compound	symmetry	theory	result
WVSr2O6	C2/m	r2SCAN+U	C11 318 GPa; C12 97.8 GPa; C13 79.5 GPa; C22 325 GPa; C23 118 GPa; C33 325 GPa
Sr2SeF2	I4/mmm	DFT (r2SCAN)	C11 119 GPa; C12 18.6 GPa; C13 30.2 GPa; C33 102 GPa; C44 16.1 GPa; C66 21.9 GPa
C26H29HgNO3	P1	r2SCAN+rVV10	C11 15.3 GPa; C12 11.5 GPa; C13 4.5 GPa; C22 16.5 GPa; C23 4.6 GPa; C33 29.3 GPa
NbNiCa2O6	P2_1/m	r2SCAN+U	C11 252 GPa; C12 110 GPa; C13 104 GPa; C22 288 GPa; C23 109 GPa; C33 248 GPa
Y3SiS2	Immm	DFT (r2SCAN)	C44 43.7 GPa; C55 84.2 GPa; C66 46.2 GPa
Al3Pd5	Pbam	DFT (r2SCAN)	C44 61.2 GPa; C55 62.5 GPa; C66 31.3 GPa
FeCo7	Fmmm	DFT (r2SCAN)	C44 154 GPa; C55 38.2 GPa; C66 152 GPa
ZrIrPdIn	F-43m	DFT (r2SCAN)	C11 193 GPa; C12 172 GPa; C44 76.3 GPa
AlVB4	Immm	DFT (r2SCAN)	C11 612 GPa; C12 99.5 GPa; C13 48.2 GPa; C22 629 GPa; C23 70.0 GPa; C33 371 GPa
Li2C6H4O8S2·2H2O	P-1	r2SCAN+rVV10	C24 6.0 GPa; C25 -3.7 GPa; C26 -4.5 GPa; C34 -0.3 GPa; C35 -20.6 GPa; C36 -4.2 GPa
matlockite-type NdOCl	-	DFT (r2SCAN)	C11 156 GPa; C12 53.0 GPa; C13 61.6 GPa; C33 103 GPa; C44 33.9 GPa; C66 61.5 GPa
GaInHf2	P4/mmm	DFT (r2SCAN)	C11 202 GPa; C12 66.8 GPa; C13 74.6 GPa; C33 182 GPa; C44 80.5 GPa; C66 29.8 GPa
GaCu2Y2	Cmmm	DFT (r2SCAN)	C11 108 GPa; C12 67.9 GPa; C13 76.6 GPa; C22 144 GPa; C23 39.8 GPa; C33 97.4 GPa
Ti5Ge	Cmmm	DFT (r2SCAN)	C11 160 GPa; C12 64.9 GPa; C13 126 GPa; C22 175 GPa; C23 82.4 GPa; C33 156 GPa
AlFe3	Immm	DFT (r2SCAN)	C44 13.4 GPa; C55 151 GPa; C66 141 GPa
ErCl3	C2/m	r2SCAN+rVV10	C44 5.1 GPa; C55 5.2 GPa; C66 7.2 GPa; C15 -0.1 GPa; C25 -0.8 GPa; C35 -0.6 GPa
RuFeSb4	P2/m	DFT (r2SCAN)	C46 -1.7 GPa
HgMgSe2	R3m	r2SCAN+rVV10	C11 77.5 GPa; C12 43.0 GPa; C13 36.4 GPa; C33 76.7 GPa; C44 12.6 GPa; C14 -6.7 GPa
C6H16F2N4O2	P1	r2SCAN+rVV10	C11 36.6 GPa; C12 16.9 GPa; C13 11.6 GPa; C22 27.4 GPa; C23 17.8 GPa; C33 64.0 GPa
CoTa4Ge	P4/mcc	DFT (r2SCAN)	C11 384 GPa; C12 147 GPa; C13 133 GPa; C33 402 GPa; C44 133 GPa; C66 133 GPa
CdAs	Pbca	DFT (r2SCAN)	C11 83.9 GPa; C12 46.3 GPa; C13 38.0 GPa; C22 105 GPa; C23 40.7 GPa; C33 92.0 GPa
NbSeCl3	P2/c	r2SCAN+rVV10	C11 29.7 GPa; C12 4.3 GPa; C13 8.1 GPa; C22 33.8 GPa; C23 7.8 GPa; C33 72.7 GPa
TiCuLaBaO6	Pmma	DFT (r2SCAN)	C11 325 GPa; C12 108 GPa; C13 104 GPa; C22 331 GPa; C23 111 GPa; C33 342 GPa
Pd2O3	Cmmm	DFT (r2SCAN)	C11 269 GPa; C12 152 GPa; C13 122 GPa; C22 344 GPa; C23 159 GPa; C33 307 GPa